DFT results

- Nb$_3$Mo$_3$SnGe (space group No. 146), neutral Ge-on-Sn antisite defect, 32-atom cell, from the pure elements: PET-MAD-S 1.6 (machine-learned potential) energy of formation -0.75 eV
- Sr$_5$Au$_2$Ga (space group No. 69), neutral Sr vacancy (9-fold site), 32-atom cell, from the pure elements: r2SCAN+D3(BJ)-ATM (remark: doubtful: it includes the strain energy of another functional's geometry) energy of formation 1.58 eV
- Nb$_4$ZnSnC$_2$ (space group No. 187), neutral Sn-on-Nb antisite defect (site 1 of 2), 32-atom cell, from the pure elements: r2SCAN+D3(BJ)-ATM energy of formation 4.61 eV
- LaHfP$_2$ (space group No. 166), neutral Hf vacancy, 28-atom cell, from the pure elements: MACE-MPA-0 (machine-learned potential) energy of formation 4.16 eV
- NbRu$_3$Ge$_2$ (space group No. 123), neutral Ge-on-Nb antisite defect, 24-atom cell, from the pure elements: PBEsol (remark: doubtful) energy of formation -0.21 eV
- Ta2PdAl3 (space group P63/mmc), neutral Al vacancy, 36-atom cell, from the pure elements: HSE06 (remark: doubtful: it includes the strain energy of another functional's geometry) energy of formation 3.15 eV
- Ni7GaP2 (space group I4/mmm), neutral Ni vacancy (10-fold site), 50-atom cell, from the pure elements: MACE-MPA-0 (machine-learned potential) energy of formation 0.88 eV
- Cu$_7$Zn$_2$ (space group No. 189), neutral Cu vacancy (12-fold site), 27-atom cell, Zn-rich: HSE06 (remark: doubtful: it includes the strain energy of another functional's geometry) energy of formation 0.59 eV
- Ge$_6$STe$_5$ (space group No. 6), neutral Te vacancy (site 4 of 5), 24-atom cell, from the pure elements: PBEsol (remark: doubtful) energy of formation 1.58 eV
- Hf4S7Se, neutral Hf vacancy (site 2 of 4) in a sheet, 36-atom cell, from the pure elements: SevenNet-l3i5+D3(BJ) (machine-learned potential) (remark: doubtful: the cell, or its vacuum, may be too small for this result) energy of formation 7.52 eV
- TaCu$_2$Al (space group No. 99), neutral Al-on-Ta antisite defect, 32-atom cell, from the pure elements: OFR2 (remark: doubtful: it includes the strain energy of another functional's geometry) energy of formation 0.10 eV
- Pb$_3$SnSSe$_3$ (space group No. 38), neutral native Se interstitial, 32-atom cell, from the pure elements: PET-OMat-S (machine-learned potential) energy of formation 1.16 eV
- ZrSn$_4$S$_2$Se$_8$ (space group No. 156), neutral Sn vacancy (site 4 of 4), 45-atom cell, from the pure elements: LAK (remark: doubtful: it includes the strain energy of another functional's geometry) energy of formation 5.71 eV
- Nb$_{14}$ZnSn (space group No. 123), neutral Nb vacancy (site 1 of 5), 32-atom cell, from the pure elements: r2SCAN+D3(BJ)-ATM energy of formation 2.06 eV
- BCuPd3Sr (space group #191), neutral Cu monovacancy, 36-atom cell, μ_i = μ_i(pure element): BEEF-vdW (remark: doubtful: it includes the strain energy of another functional's geometry) energy of formation 0.74 eV
- NaHCN$_2$ (space group No. 57), neutral N vacancy (3-fold site), 40-atom cell, from the pure elements: MACE-MPA-0 (machine-learned potential) energy of formation 1.93 eV
- PdNb$_2$S$_6$ (space group No. 12), neutral interstitial H, 27-atom cell, from the pure elements: rVV10 energy of formation 0.06 eV
- CaPt$_7$Sb$_2$P$_2$ (space group No. 139), neutral Sb-on-Pt antisite defect (6-fold site), 24-atom cell, from the pure elements: r2SCAN energy of formation 2.20 eV
- AuAg$_2$ (space group No. 141), neutral Ag-on-Au antisite defect, 24-atom cell, Ag-rich: r2SCAN+SOC (remark: doubtful: it includes the strain energy of another functional's geometry) energy of formation -0.04 eV
- In$_6$P$_2$AsSb$_3$ (space group No. 6), neutral Sb vacancy (site 3 of 3), 24-atom cell, from the pure elements: r2SCAN energy of formation 2.18 eV
- Mg$_4$CdZn$_3$O$_8$ (space group No. 156), neutral Zn-on-Mg antisite defect (site 4 of 4), 48-atom cell, from the pure elements: PBEsol energy of formation 2.34 eV
- MgCdSTe (space group No. 24), neutral interstitial O, 32-atom cell, from the pure elements: HSE06 energy of formation -0.93 eV
- WMo$_2$O$_8$, neutral O vacancy (2-fold site) in a sheet, 33-atom cell, from the pure elements: r2SCAN energy of formation 4.74 eV
- CdZn$_6$S$_7$ (space group No. 5), neutral interstitial Cu, 28-atom cell, from the pure elements: LDA (remark: doubtful: it includes the strain energy of another functional's geometry) energy of formation 2.66 eV